{"formula": "wurtzite gallium nitride", "case": "O(N)–Li(Ga) pair, charge +1, spin 1, about C1 symmetry, nucleus: Li with 1 O at 1.91 Å and 3 N at 1.94 to 2.31 Å, part of the defect, 2.23 Å from the atom with the most spin", "xc": "DD-PBE0 on HSE06 geometries", "⁷Li isotropic hyperfine coupling constant [MHz]": -4.34, "anisotropic ⁷Li hyperfine constant b (A∥ = a + 2b) [MHz]": -1.38, "C_Q(⁷Li) [MHz]": 0.29, "integrated spin magnetization in the atom's Voronoi volume [electrons]": 0.062}
{"formula": "β-Ga2O3", "sg": "C2/m", "case": "Li on Ga's site next to interstitial H, charge 0, spin 1/2, on the Ga site with 4 O at a mean 1.84 Å, about C1 symmetry, nucleus: Li with 4 O at 1.79 to 2.01 Å, part of the defect, 1.9 Å from the atom with the most spin", "xc": "DD-PBE0 on HSE06 geometries", "⁷Li isotropic hyperfine coupling constant [MHz]": -3.42, "anisotropic ⁷Li hyperfine constant b (A∥ = a + 2b) [MHz]": 3.03, "integrated spin magnetization in the atom's Voronoi volume [electrons]": -0.003}